Calculated properties

Formula	Symmetry	System	Functional	Remark	Result
Co(0001) (clean surface)	-	O atom (bonded to H and C, and to Co of the surface) of intact adsorbed BuOH, surface coverage 1.19 nm⁻²	r²SCAN ΔSCF on r²SCAN+rVV10 geometries	not checked against measurements	core-level O 1s binding-energy shift (relative to O bonded to H and C in gaseous BuOH, after adding the adsorbate-free surface's work function) -0.60 eV; initial-state part of the O 1s shift (relative to O bonded to H and C in gaseous BuOH, after adding the adsorbate-free surface's work function) 2.38 eV; final-state (screening) part of the O 1s shift (relative to O bonded to H and C in gaseous BuOH, after adding the adsorbate-free surface's work function) -2.98 eV
Ag	Fm$\bar{3}$m, #225	interstitial nitrogen atom ($\mathrm{N_{i}}$), lowest-energy site, N coordinated by 6 Ag, relative to gas-phase N$_2$	RPBE on rescaled r²SCAN geometries	the same calculation in r2SCAN missed its lab check on heats of solution	solution energy (without zero-point energy) 3.52 eV; solution energy (with zero-point energy from r2SCAN) 3.51 eV
the aqueous cleavage of the Si-C bond of SiF3-CH2CH2SiH3 (a cluster model of SiC or SiCO) by F⁻	-	3 further explicit waters, etchant at 1 mol/L, an alternative to the lowest path found, associative path	LC-ωPBE-D3(BJ)/SMD//B3LYP-D4	this method missed its lab check	Gibbs energy barrier at 25 °C (largest rise from the reactants or any minimum reached first) 134.3 kJ/mol
2H-WS$_2$	P6$_3$/mmc, #194	tantalum–nitrogen complex (TaW–NS), 2H structure, lattice parameters fixed at measured values, net charge 0	r2SCAN meta-GGA	such values missed their lab check, which had only other elements	initial-state W 4f binding-energy shift from the perfect crystal (mean over 2 atoms 2.4 Å from the defect's centre) -0.12 eV; initial-state S 2p binding-energy shift from the perfect crystal (one atom 2.4 Å from the defect's centre) -0.56 eV; initial-state S 2p binding-energy shift from the perfect crystal (mean over 2 atoms 2.7 Å from the defect's centre) -0.35 eV; initial-state S 2p binding-energy shift from the perfect crystal (mean over 2 atoms 3.2 Å from the defect's centre) -0.39 eV; initial-state W 4f binding-energy shift from the perfect crystal (mean over 2 atoms 3.4 Å from the defect's centre) -0.15 eV; initial-state S 2p binding-energy shift from the perfect crystal (mean over 2 atoms 3.4 Å from the defect's centre) -0.15 eV
Al(111) (clean surface)	-	C atom (in C5H5Co; bonded to H, 2 C and Co; one of 5 alike) of the adsorbed product of the step Co(C5H5)(CO)* → Co(C5H5)* + CO* (earlier: CoCp(CO)2 dissociates at its bond to CO), surface coverage 0.91 nm⁻²	PBEsol ΔSCF on r²SCAN+rVV10 geometries	not checked against measurements; the product may have lower forms	core-level C 1s binding-energy shift (relative to C bonded to H, 2 C and Co in gaseous CoCp(CO)2, after adding the adsorbate-free surface's work function) -2.31 eV
gaseous As(SiH3)2	-	name: bis(silyl)arsenic	binary-encounter-Bethe (BEB) theory on G0W0 levels//ωB97X-D3(BJ)	not checked against measurements	total electron-impact ionization cross section at 10 eV 0.174 Å²; total electron-impact ionization cross section at 12 eV 1.13 Å²; total electron-impact ionization cross section at 15 eV 3.41 Å²; total electron-impact ionization cross section at 20 eV 7.07 Å²; total electron-impact ionization cross section at 30 eV 11.6 Å²; total electron-impact ionization cross section at 50 eV 13.9 Å²
rutile SnO$_2$	-	molybdenum substitutional on tin (MoSn), charge 0, spin 1, about C2h symmetry, nucleus: O with 2 Sn at 2.05 to 2.06 Å and 1 Mo at 2.06 Å, 2.06 Å from the atom with the most spin, mean of 2 alike	r²SCAN on HSE06 geometries	-	quadrupole coupling eQVzz/h of ¹⁷O 5.35 MHz; net spin on the atom (in its Voronoi cell) 0.067 electrons
amorphous In-Ga-Zn oxide (In:Ga:Zn = 1:2:1)	-	O atom (bonded to 3 Ga and 1 Zn; 3.06 Å from the defect) at an O vacancy (charge +2; the missing O was bonded to 2 Ga and 1 Zn; nearest metals Ga at 2.5 Å, Zn at 2.7 Å, Ga at 2.7 Å, Ga at 2.9 Å and Ga at 3.1 Å)	r2SCAN meta-GGA	such values missed their lab check; a learned potential made the glass	quadrupole coupling C_Q of ¹⁷O 3.11 MHz; field-gradient asymmetry η 0.12
gas-phase reaction Hf(CH3)2Cp2 + HOSiH2OSiH2OH → Hf(OSiH2OSiH2OH)(CH3)Cp2 + CH4	-	path: direct proton transfer from the second OH; second reactant: a molecular model of a pair of neighbouring silanols; surface modeled: silica	ωB97M-V//ωB97X-D3(BJ)	not checked against measurements	activation enthalpy at 298 K (from separated reactants, singlet path) 5.6 kJ/mol
Be segregant at the coincidence interface between Cu(111) and β-Si$_3$N$_4$(0001)	-	most stable interstitial configuration, interfacial area of 0.50 nm² per solute, 9:1 surface-cell matching, rotated 0°, strains of -0.3% and -0.3% applied to Si$_3$N$_4$	r2SCAN meta-GGA	not checked against measurements; an idealized interface, with no sites tried inside the Si3N4	segregation energy from a substitutional site in bulk Cu (negative if bound) -0.27 eV
bulk solid Se$_2$Cl$_2$	-	molecular crystal, space group P21/c, Z = 4 in the primitive cell	rev-vdW-DF2	this method missed its lab check on differences between like compounds; melting and decomposition are ignored; the crystal's bond lengths may be wrong, to judge by measurements; this functional's sublimation energies depend on the pseudopotentials	log10 of the vapor pressure in Pa (-25 °C) -0.6; log10 of the vapor pressure in Pa (25 °C) 2.0; log10 of the vapor pressure in Pa (75 °C) 3.7; sublimation temperature at a vapor pressure of 1 Torr 302 K
4H-SiC	-	vacancy–phosphorus complex (VC–PC), C(k) and C(k) sites, total magnetization 0 μ_B (q = +3) and 1 μ_B (q = +2)	DD-r²SCAN	the pair isn't bound at some charges; such values missed their lab check	vertical emission energy if radiative (electron capture at charge +3) 1.94 eV; vertical photoionization energy (electron release from charge +2) 3.09 eV; vertical emission energy if radiative (hole capture at charge +2) 0.41 eV; vertical photoionization energy (hole release from charge +3) 1.56 eV
amorphous In-Ga-Zn oxide (In:Ga:Zn = 3:2:1)	-	In atom (neighbours O at 2.07, 2.11, 2.20, 2.23 and 2.36 Å; H at 1.79 Å; nearest metal Ga at 2.92 Å; 1.79 Å from the defect) at interstitial H (charge -1; as H on metal; nearest metals In at 1.8 Å, Ga at 2.0 Å, Zn at 2.0 Å, Ga at 2.8 Å and Ga at 3.1 Å)	LAK on r²SCAN geometries	such values missed their lab check, which had only other elements; a learned potential made the glass; usually not the lowest form at this charge; the sign means little, as η is near 1	quadrupole coupling C_Q of ¹¹⁵In -241 MHz; field-gradient asymmetry η 0.96
reaction of gaseous SiH$_2$Cl$_2$ with Si(CH$_3$)$_3$(N(CH$_3$)$_2$) to give SiHCl$_2$N(CH$_3$)$_2$ and SiH(CH$_3$)$_3$	-	-	r²SCAN-D4//ωB97X-D3(BJ)	not checked against measurements; part of the path wasn't followed, so the barrier may be higher	activation enthalpy at 298 K (from separated reactants, singlet path) 84.9 kJ/mol
bare (10$\bar{1}$0) face of Ru	-	recoil ejection of Ru from the surface, out-of-plane outward kick to the highest-lying Ru, surface bonds 8 Ru-Ru, 0.92 nm² cell, T 0 K	PBEsol on r²SCAN geometries	the same calculation in r2SCAN missed its lab check on differences between elements' cohesive energies	frozen-atom removal energy (to take neutral Ru far away with every atom frozen) 9.28 eV
cubic BN	-	interstitial chromium atom ($\mathrm{Cr_{i}}$), neutral charge state, defect density 1×10²⁰ cm⁻³	r²SCAN + T-matrix and Boltzmann transport	this method missed its lab check; may not be converged in the phonon mesh; rough, as an atom is too loosely held to be harmonic	lattice thermal conductivity at 200 K 144 W/(m K); lattice thermal conductivity at 400 K 165 W/(m K); lattice thermal conductivity at 600 K 163 W/(m K)
Ta(110) (clean surface)	-	reacted SF6 (split into FS (on Ta) and 5 × F (on Ta)), surface coverage 0.81 nm⁻²	r²SCAN on r²SCAN+rVV10 geometries	other products may be lower	work function with the adsorbate 4.92 eV
added bromine atom in amorphous W$_2$N	-	in one cell, at the highest saddle of the easiest endless path, with nearby atoms W 2.37, W 2.38, W 2.43, N 2.46, N 2.50, W 2.92, W 3.00 Å away, without zero-point energy	RPBE on rescaled r²SCAN geometries	not checked against measurements; a site's energy may be too low, if the glass itself settled; the glass itself settled at a saddle, which makes this unsure; a most stable site has a host atom moved to another place, and a lower one may have been missed; an unconverged hop may be higher; for H in metallic glasses such barriers are mostly above the measured ones; a learned potential made the glass	activation energy of diffusion 4.30 eV
amorphous mixed oxide of indium, gallium and zinc in the atomic proportions 5:1:6	-	O atom (bonded to 1 Ga and 2 Zn; 3.64 Å from the defect) at an O vacancy holding two H (charge 0; as one H on metal and a hydroxyl; the missing O was bonded to 2 In and 1 Ga; nearest metals Ga at 1.9 Å, In at 2.3 Å, In at 2.5 Å, Zn at 3.2 Å and Zn at 3.8 Å)	r2SCAN meta-GGA	such values missed their lab check; a learned potential made the glass; it may ionize in a larger cell	quadrupole coupling C_Q of ¹⁷O 2.67 MHz; field-gradient asymmetry η 0.70
aqueous cleavage of the Si-C bond of Si(OH)2-CH2 in the ring Si(OH)2CH2(SiH2CH2) (a cluster model of SiC or SiCO) by water	-	+3 explicit H2O, pure H2O, associative, not the lowest path found	DLPNO-CCSD(T)/CBS//B3LYP-D4 plus ωB97M-V/SMD solvation	this method missed its lab check	Gibbs energy barrier at 25 °C (largest rise from the reactants or any minimum reached first) 134.8 kJ/mol
baddeleyite (ZrO$_2$)	-	titanium–germanium complex (TiZr–GeZr), charge -2, atom: O with 1 Ti at 1.85 Å, 1 Ge at 2.02 Å and 1 Zr at 2.18 Å, 1.9 Å from the defect	r²SCAN ΔSCF	such values missed their lab check	core-level O 1s binding-energy shift (relative to the same site in the perfect crystal) -0.35 eV; core-level O 1s binding-energy shift (relative to the mean over O's sites in the perfect crystal) -0.57 eV; initial-state part of the O 1s shift (relative to the same site in the perfect crystal) -0.02 eV; final-state (screening) part of the O 1s shift (relative to the same site in the perfect crystal) -0.33 eV
β-Si3N4	P63/m	C on Si's site next to Ge on Si's site, net spin 0 μB at charge -2 and 1 μB at charge -3, in a metastable form at charge -2	r2SCAN meta-GGA	one charge is never the lowest (negative U); one vibration describes it poorly; such barriers missed their lab check, and real ones can be far lower	classical capture barrier from the configuration-coordinate curves (electron capture at charge -2) 0.81 eV
a 2-atom Zn cluster on Ir(111)	-	lowest form found, unreacted with the surface	r²SCAN+rVV10	this method missed its lab check	binding energy per atom against isolated adatoms (positive if bound) 0.02 eV; energy to detach one atom as an isolated adatom 0.04 eV; energy per atom relative to the bulk metal -0.41 eV; binding energy per atom against free atoms (positive if bound) 2.09 eV
gaseous CO2	-	name: carbon dioxide	binary-encounter-Bethe (BEB) theory on G0W0 levels//ωB97X-D3(BJ)	not checked against measurements	total electron-impact ionization cross section at 15 eV 0.0844 Å²; total electron-impact ionization cross section at 20 eV 0.609 Å²; total electron-impact ionization cross section at 30 eV 1.94 Å²; total electron-impact ionization cross section at 50 eV 3.35 Å²; total electron-impact ionization cross section at 70 eV 3.91 Å²; total electron-impact ionization cross section at 100 eV 4.11 Å²